First-principles data

Electrons in wolframite-type ScNbO4 (P2/c) was studied in PBEsol on HSE06 bands (remark: Along at least one direction, the mobility isn't converged; The power factor isn't converged with the carriers' mesh of wavevectors), where its effective density of states at 300 K equals 7.9 ×10¹⁹ per cm³, its modelled Seebeck coefficient at 1e18 per cm3 at 300 K equals -550 μV/K, its modelled highest power factor at 300 K equals 7.0 μW/(cm K²), its electronic permittivity equals 4.70, its static permittivity equals 26.4 and its highest phonon energy equals 108 meV.